manganese chromium fluoride (MnCr₂F₈) [I4̄2m, no. 121]
functional: hybrid DFT (HSE06)
calculated electronic band gap: 4.46 eV

Sr2Pb(OH)8 [P21/c]
functional: hybrid DFT (HSE06)
calculated electronic band gap: 4.21 eV

LuSI [Pmmn, no. 59]
functional: hybrid DFT (HSE06)
calculated electronic band gap: 3.41 eV

PrEuCuS3 [Pnma]
functional: DFT (r2SCAN)
remark: 4f levels left out
calculated electronic band gap: 0.11 eV

C₄H₁₄N₂O₁₆Se₆Zn₂ [P1̄, no. 2]
functional: r²SCAN+rVV10
calculated electronic band gap: 4.11 eV

CaRu2Si2 [Fddd]
functional: hybrid DFT (HSE06)
calculated electronic band gap: 0.00 eV

Hf4AlGeN2 [P-6m2]
functional: DFT (r2SCAN)
calculated electronic band gap: 0.00 eV

intermetallic MnFeRhGa [P4̄m2, no. 115]
functional: DFT (r2SCAN)
calculated electronic band gap: 0.00 eV